Calculated properties

## α-cristobalite SiO2(101) with 4.9 single silanols per nm², band of the skeletal bend at C bonded to O and Ru (mixed with the skeletal bend at Ru bonded to seven C and O; skeletal bend at CH bonded to two C and Ru; the highest in wavenumber of 3 such; 2 modes per cell) at the reacting site after the step O-H* + RuCpEt(CO)2 → O-Ru(C5H5)(CO)2* + C2H6, 1.6 nm² cell
r2SCAN+rVV10 results
remark: not checked against measurements; the product may have lower forms
infrared intensity (per cell, field normal to the surface): 20 km/mol

## hydroxylated α-Al2O3(0001) surface with 15.3 bridging OH groups per nm², band of the rock of CH2 bonded to two C (the higher in wavenumber of 2 such; one mode per cell) at the reacting site after the step Ru(chd)(CO)3 → Ru(chd)(CO)2* + CO (chd = 1,3-cyclohexadiene), computational cell 1.4 nm² in area
r2SCAN+rVV10 results
remark: such values missed their lab check in r2SCAN+rVV10; the product may have lower forms
harmonic wavenumber: 1046 cm-1

## amorphous oxide with a metal composition of In:Ga:Zn = 2:2:1, In atom (bonded to 5 O; to 6 O without the defect; 3.27 Å from the defect) at interstitial H (charge +1; as a hydroxyl; nearest metals In at 2.7 Å, Zn at 2.9 Å, In at 3.0 Å, Zn at 3.0 Å and In at 3.0 Å)
DFT (r2SCAN) results
remark: not checked against measurements; a learned potential made the glass; includes a lasting rearrangement of the glass; without the cell's charged background, about 0.2 eV higher per unit of positive charge; with the core hole its sign may differ
initial-state In 1s binding-energy shift (relative to its element's mean in the defect-free film): -0.36 eV
initial-state In 1s binding-energy shift (relative to the same atom without the defect): -0.23 eV

## gas-phase dissociative electron attachment e⁻ + Se(NH2)(NEt2) → Se(NEt2)⁻ + NH2
ωB97M-V//ωB97X-D3(BJ) results
remark: not checked against measurements
thermochemical threshold energy at 0 K: 0.71 eV